First-principles data

As1 Cs1 N2 [Fd-3m, No. 227]
functional: N12-SX
average electron effective mass: 0.22 m0

NaBaBi [P4/nmm]
functional: vdW-DF3-opt2
average electron effective mass: 0.07 m0

double perovskite Ba2MgWO6 [Fm-3m]
functional: rSCAN
average electron effective mass: 1.15 m0

Br1 Cl7 Mo2 O2 [P1, No. 1]
functional: r²SCAN+rVV10
average electron effective mass: 1.76 m0

Na2MgSnSe4 [I-4]
functional: PBEsol
average electron effective mass: 0.24 m0

Al3 Ga1 In4 P8 [I-4m2, No. 119]
functional: HSE06
average electron effective mass: 0.20 m0

MgHfF6 [Fm-3m]
functional: LDA
average electron effective mass: 0.61 m0

Sc2InAlN4 [P2/m]
functional: SG4
average electron effective mass: 0.48 m0

B2 N1 P1 [P-4m2, No. 115]
functional: GLLB-SC
average electron effective mass: 0.31 m0

CaY2GeO6 [R-3]
functional: PBEsol
average electron effective mass: 0.48 m0

Rb1 Se3 Si1 Tl1 [P1, No. 1]
functional: r²SCAN+rVV10
average electron effective mass: 0.66 m0

Cd3 Ga1 In2 P3 Se3 [Cm, No. 8]
functional: LDA
average electron effective mass: 0.03 m0

Ga1 Li2 Te4 Tl1 [I-4, No. 82]
functional: SOGGA
remark: doubtful
average electron effective mass: 0.47 m0

Br3 Cs2 Hg1 I1 [Immm, No. 71]
functional: optB88-vdW
average electron effective mass: 0.50 m0

Rb2NaIrCl6 [I4/m]
functional: PBEsol
remark: doubtful
average electron effective mass: 0.74 m0

GaAlB2P4 [Amm2]
functional: PBEsol
remark: doubtful
average electron effective mass: 0.48 m0

Na2LiAg2AuC6 [C2]
functional: r²SCAN
remark: doubtful
average electron effective mass: 0.37 m0

Cd1 Mg2 Se1 Te3 Zn1 [Pmm2, No. 25]
functional: PBEsol+U
average electron effective mass: 0.13 m0

Ge4 Se4 Sn1 Te1 [R3m, No. 160]
functional: TASK
average electron effective mass: 0.22 m0

Ac1 In1 O4 Sr1 [I4mm, No. 107]
functional: AM05
average electron effective mass: 0.31 m0

Al1 In1 S2 [Ima2, No. 46]
functional: r²SCAN+D3(BJ)
average electron effective mass: 0.34 m0

Al1 Ga2 N5 Sc2 [R3m, No. 160]
functional: EV93
average electron effective mass: 0.52 m0

Li1 O4 Rb1 Te1 [I-4, No. 82]
functional: PBEsol
average electron effective mass: 0.69 m0

C2 Si1 Ti1 [P-4m2, No. 115]
functional: PBEsol
average electron effective mass: 0.50 m0